Compound; Symmetry; System; Functional; Remark; Result
zirconium monogermanide; Fm3̄m, #225; -; LDA; -; formation energy -0.84 eV/atom
W₂MoSi₆; C222, #21; -1.5% uniaxial strain along [001], other dimensions held; optB88-vdW; without LO-TO splitting; highest zone-center phonon frequency 421 cm-1